DFT results

Cs2UO2Cl4 (C2/m), +2.25% biaxial strain in the (001) plane, other dimensions held | SevenNet-0+D3(BJ) (machine-learned potential) | elastic strain energy 2.718 meV per atom | mean in-plane stress σ_∥ (positive = tensile) 0.614 GPa
Cs2CeBr6 (P-3m1) | DFT-PBEsol (remark: doubtful) | orientationally averaged effective hole mass (harmonic average) 1.378 m₀
V5CdC2 (Immm, orthorhombic) | DFT-PBEsol (remark: without LO-TO splitting) | highest-frequency Γ mode without LO–TO splitting 672 cm-1
TiMo2TaS8 (P-6m2), -0.8% uniaxial strain along [1-100] | GFN1-xTB (tight binding) (remark: doubtful: it relaxed to a cell whose proportions differ from the given one's by over 8%) | average volume per atom 17 Å³ per atom
Zr4C2AsO (R-3m, rhombohedral) | SevenNet-l3i5 (machine-learned potential) | average volume per atom 15 Å³ per atom
TiWPt2Al4 (Pmm2, orthorhombic), -3% (001) biaxial strain | EAM (force field) (remark: doubtful: it relaxed to a cell whose proportions differ from the given one's by over 8%) | average volume per atom 16 Å³ per atom
Pb3HgS4 (P1, triclinic) | PET-OMAD-S (machine-learned potential) | frequency of the lowest Γ-point optical mode (negative values denote imaginary frequencies) 27.83 cm-1
YSe (F-43m) | DFT-PBEsol | bulk elastic modulus 56 GPa [experimental value: YSe (Fm-3m): bulk modulus = 82 GPa]
Zr2Co3NiSi4 (P-4m2, tetragonal) | DFT (r2SCAN) | magnetic moment 0.1 μB/atom
NaBaTiBiO6 (F-43m, cubic) | rMS-RPBEl | average volume per atom 14 Å³ per atom
Li7Ga (P-1, triclinic) | DFT (r2SCAN) | crystallographic density D_x 1.372 g/cm³ | average nearest-neighbor distance ⟨d_NN⟩ 2.755 angstrom | cell length a 5.066 angstrom | length of lattice vector b 5.070 angstrom | lattice parameter c 5.938 angstrom | ⟨d⟩ from the Ga site to its 12 NNs 2.874 angstrom
TiSnS2Se2 (P-3m1, trigonal) | SCAN+rVV10 | average volume per atom 23 Å³ per atom
Cr4NiGaC2 (P-6m2, hexagonal), +1.5% axial strain in the [11-20] direction | DFT (r2SCAN) | power reflection coefficient at 589 nm 60.49 % | index of refraction n for 589 nm light 3.239 | index of refraction n for 193 nm light 1.797 | optical extinction coefficient at a wavelength of 193 nm 2.937
FePd3Ni12 (P4/mmm, tetragonal) | DFT-PBEsol | magnetic moment 0.7 μB/atom
LaMoAl4 (Pmma, orthorhombic) | PET-OMat-S (machine-learned potential) | modulus of rigidity (Hill average) 34.37 GPa | VRH-averaged elastic modulus E 88.68 GPa | Poisson's ratio (Voigt–Reuss–Hill average) 0.290 | aggregate compressional wave velocity V_P 4.957 km/s | transverse sound velocity v_t of the polycrystalline aggregate 2.696 km/s | elastic Debye temperature θ_D 329.5 K
Zr5SnN8 (F-43m, cubic) | DFT (r2SCAN) | ΔE_f -1.5 eV/atom